At the DFT-PBEsol level, Co6Pt2Ni (space group C2/m) shows an average distance d_avg from Pt to the 12 nearest atoms of 2.570 Å.

According to DFT-r2SCAN, La2PdAgGe2 (space group P-6m2) has an a-axis lattice constant of 4.420 Å and a unit-cell parameter c of 8.434 Å.

According to DFT-HSE06, the point defect Mg_Na (6-fold site) in Na5LaW4O16 (space group I41/a) (on 1 of 10 sublattice sites) (remark: doubtful: two programs disagree under PBEsol) has a largest atomic spin magnetic moment of 0.398 μB.

According to DFT-r2SCAN, the (10-10) surface of MgLaCu (space group P-62m) (6.6 Å film) has a mean density of states in a window of roughly ±0.2 eV centred on EF of 0.774 states/eV per atom.

According to DFT-r2SCAN, the point defect Ga_B in LiCa4B3N6 (space group Im-3m) (on 1 of 6 sublattice sites) has a mean distance between the dopant and its 2 nearest neighbours of 1.697 Å and a change in cell volume per atom of 4.375 %.

According to r²SCAN+D3(BJ), a neutral W vacancy (site 1 of 2) in NbW2MoS8 (space group Pmm2) (24-atom cell, from the pure elements) has a formation energy of 6.6 eV.

At the GFN1-xTB (tight binding) level, ZrTi7Se8 (space group Cm) (remark: doubtful: it includes the strain energy of another functional's geometry) shows a mixing energy relative to TiSe and ZrSe in the Pnma structure of -232.0 meV/atom.

According to DFT-HSE06, Cs2NiH4 (space group I4/mmm) has a cell volume per atom of 23 Å³/atom.